Compound; System; Theory; Remark; Result
amorphous SiO2 with 4.1 OH per nm²; band of the O-H stretch of hydrogen-bonded OH bonded to Si (one mode per cell) at the reacting site before the step O-H* + (O)2HfCl2* → (O)3HfCl* + HCl (earlier: HfCl4 binds at O-H and loses Cl as HCl, then the grafted group loses Cl as HCl to another O-H), 1.5 nm² cell; r²SCAN+rVV10; one small patch, and a learned potential made the glass; "average bond length for the stretching mode 0.969 Å; longitudinal Cartesian force constant between the bonded atoms 44.7 eV/Å²; H···Cl hydrogen-bond length 2.13 Å"
(2×1)-reconstructed Si(001) with all other surface sites left bare; band of the symmetric Si-H stretch of SiH2 bonded to Ge and Si (one mode per cell) at the reacting site before the step SiH2* → SiH* + H* (bridging neighbouring atoms of two dimers in one row (Si and Ge)), slab model with a cell area of 2.4 nm²; rev-vdW-DF2; -; average bond length for the stretching mode 1.504 Å